r2SCAN+rVV10 run on bare Rh(111) slab, F atom (bonded to 3 Rh of the surface; one of 2 alike) of reacted F2 (split into 2 × F (on Rh)), surface coverage 1.01 nm⁻² (remark: other products may be lower) finished: shortest bond length F-Rh (to the surface) = 2.19 Å, longest bond length F-Rh (to the surface) = 2.23 Å, height above the adsorbate-free surface's top heavy atom = 1.6 Å